Q: What does rev-vdW-DF2 give for an ordered monolayer of the phosphonic acid C11H26NO3P (R-PO(OH)2 → RPO3H* + ½ H2, R = 11-aminoundecyl) on bare Al(111) (3.63 molecules per nm², 1 per cell) (remark: not checked against measurements)?
A: The work function of the bare surface is 4.30 eV.

Task: estimate the BEEF-vdW on rev-vdW-DF2 geometries result for an ordered monolayer of the amine C18H39N (R-NH2 → RNH2*, R = octadecyl) on adsorbate-free Ir(111) surface (packing density 4.49 molecules/nm², 2 per supercell) (remark: not checked against measurements).
Answer: work function of the bare surface 5.72 eV

Q: What does optB88-vdW on rev-vdW-DF2 geometries give for an ordered monolayer of the phosphonic acid C6H7O3P (R-PO(OH)2 → RPO3* + H2, R = phenyl) on adsorbate-free Ni(111) surface (packing density 3.85 molecules/nm², 2 per supercell) (remark: not checked against measurements; noisy by about 0.05 eV)?
A: The work function of the bare surface is 5.38 eV.

Task: estimate the optB88-vdW on rev-vdW-DF2 geometries result for an ordered monolayer of the amine C4H11N (R-NH2 → RNH2*, R = butyl) on bare CoSi2(111), ending in a Si-Co-Si trilayer (3.28 molecules per nm², 2 per cell) (remark: not checked against measurements; noisy by about 0.05 eV).
Answer: work function of the bare surface 5.31 eV